Computed values

VMoGe$_{4}$ [P2$_{1}$/m, #11], uniaxial [100] strain of -1%
functional: optB86b-vdW
density of states within about 0.4 eV of the Fermi level: 0.439 states/eV per atom

ScGaO$_{3}$ [R3c, #161], in the InGaO$_{3}$ lattice
functional: PET-OMAD-S (machine-learned potential)
shear modulus (Hill average): 65.65 GPa
Young's modulus (Hill average): 170.9 GPa
elastic constant C11: 270.4 GPa
elastic constant C12: 128.8 GPa
elastic constant C13: 84.73 GPa
elastic constant C33: 190.0 GPa

h-boron nitride, under biaxial strain of -1.2% in the (0001) plane
functional: rev-vdW-DF2
energy relative to the unstrained cell: 9.196 meV/atom
mean in-plane stress, positive in tension: -13.79 GPa

scandium sesquitelluride, freestanding sheet
functional: DFT-PBEsol
ionization potential: 5.2 eV